DFT results

When the gas-phase dissociation SiMe3(nBu) → SiMe2(nBu) + CH3 is calculated with B2GP-PLYP-D3(BJ)//ωB97X-D3(BJ) (remark: not checked against measurements), the bond dissociation energy at 0 K is 3.87 eV.

We ran PBE0-D3(BJ)//ωB97X-D3(BJ) on the gas-phase dissociation MoCl → Mo + Cl (remark: not checked against measurements) and found that its bond dissociation energy at 0 K is 3.75 eV.

We ran r2SCAN-D4//ωB97X-D3(BJ) on the vapor-phase elimination of atomic F from SnFI to give SnI (remark: not checked against measurements) and found that its bond dissociation energy at 0 K is 4.98 eV.

When the vapor-phase elimination of atomic Br from YBr$_3$ to give YBr$_2$ is calculated with PBE0-D3(BJ)//ωB97X-D3(BJ) (remark: not checked against measurements), the bond dissociation energy at 0 K is 4.62 eV.

We ran CCSD(T)//ωB97X-D3(BJ) on the gas-phase dissociation SiMe3Br → SiMe3 + Br (remark: not checked against measurements) and found that its bond dissociation energy at 0 K is 4.30 eV.

We ran ωB97M-V//ωB97X-D3(BJ) on the removal of PF3 from gaseous Mo(CO)3(PF3) to leave Mo(CO)3 (remark: not checked against measurements) and found that its bond dissociation energy at 0 K is 1.40 eV.

When the gas-phase dissociation tfac → CH3C(O)CHCCF3 + O (parent molecule: the neutral radical of the trifluoroacetylacetonato ligand) is calculated with ωB97M-V//ωB97X-D3(BJ) (remark: not checked against measurements), the bond dissociation energy at 0 K is 5.52 eV.

We ran r2SCAN-D4//ωB97X-D3(BJ) on the gas-phase dissociation YCl3(AsH3) → YCl2(AsH3) + Cl (remark: not checked against measurements) and found that its bond dissociation energy at 0 K is 5.68 eV.

When the gas-phase dissociation Si(NMe2)(OMe)2 → Si(OMe)2 + NMe2 is calculated with ωB97M-V//ωB97X-D3(BJ) (remark: not checked against measurements), the bond dissociation energy at 0 K is 1.76 eV.

When the gas-phase dissociation SnMe2(OH) → SnMe(OH) + CH3 is calculated with PBE0-D3(BJ)//ωB97X-D3(BJ) (remark: not checked against measurements), the bond dissociation energy at 0 K is 1.29 eV.

We ran r2SCAN-D4//ωB97X-D3(BJ) on the vapor-phase elimination of atomic F from SeOF to give SeO (remark: not checked against measurements) and found that its bond dissociation energy at 0 K is 3.45 eV.

When the gas-phase dissociation BMe2(NEt2) → BMe2 + NEt2 is calculated with ωB97M-V//ωB97X-D3(BJ) (remark: not checked against measurements), the bond dissociation energy at 0 K is 5.31 eV.

When the vapor-phase elimination of atomic O from VO(OH) to give V(OH) is calculated with CCSD(T)//ωB97X-D3(BJ) (remark: not checked against measurements; some of this molecule's thresholds have a large triples correction), the bond dissociation energy at 0 K is 6.69 eV.

We ran PBE0-D3(BJ)//ωB97X-D3(BJ) on the gas-phase dissociation PH2(iPr) → PH2 + iPr (remark: not checked against measurements) and found that its bond dissociation energy at 0 K is 2.70 eV.

We ran r2SCAN-D4//ωB97X-D3(BJ) on the loss of OAc from SiH$_3$(OAc) to give SiH$_3$ in the gas phase (remark: not checked against measurements) and found that its bond dissociation energy at 0 K is 4.36 eV.

When the vapor-phase elimination of atomic Cl from WF$_3$Cl$_3$ to give WF$_3$Cl$_2$ is calculated with CCSD(T)//ωB97X-D3(BJ) (remark: not checked against measurements; some of this molecule's thresholds have a large triples correction), the bond dissociation energy at 0 K is 2.59 eV.

We ran B2GP-PLYP-D3(BJ)//ωB97X-D3(BJ) on the vapor-phase elimination of atomic F from ZrF$_3$(OH) to give ZrF$_2$(OH) (remark: not checked against measurements) and found that its bond dissociation energy at 0 K is 6.70 eV.

We ran PBE0-D3(BJ)//ωB97X-D3(BJ) on the gas-phase dissociation Ru(C6H6)(cod) → Ru(cod) + C6H6 (cod: 1,5-cyclooctadiene) (remark: not checked against measurements) and found that its bond dissociation energy at 0 K is 2.39 eV.

We ran PBE0-D3(BJ)//ωB97X-D3(BJ) on the gas-phase dissociation Si(NMe2)2(OiPr) → Si(NMe2)(OiPr) + NMe2 (remark: not checked against measurements) and found that its bond dissociation energy at 0 K is 1.91 eV.

When the gas-phase dissociation Fe(CO)3(OH2) → Fe(CO)2(OH2) + CO is calculated with r2SCAN-D4//ωB97X-D3(BJ) (remark: not checked against measurements), the bond dissociation energy at 0 K is 1.78 eV.

We ran PBE0-D3(BJ)//ωB97X-D3(BJ) on the gas-phase dissociation MoO(OEt) → Mo(OEt) + O (remark: not checked against measurements) and found that its bond dissociation energy at 0 K is 6.51 eV.

When the gas-phase dissociation Te(tBu) → Te + tBu is calculated with CCSD(T)//ωB97X-D3(BJ) (remark: not checked against measurements), the bond dissociation energy at 0 K is 2.00 eV.

We ran r2SCAN-D4//ωB97X-D3(BJ) on the gas-phase dissociation InBr3(SMe2) → InBr3 + Me2S (remark: not checked against measurements) and found that its bond dissociation energy at 0 K is 1.11 eV.

We ran PBE0-D3(BJ)//ωB97X-D3(BJ) on the loss of OH from AlH(OH)$_2$ to give AlH(OH) in the gas phase (remark: not checked against measurements) and found that its bond dissociation energy at 0 K is 5.29 eV.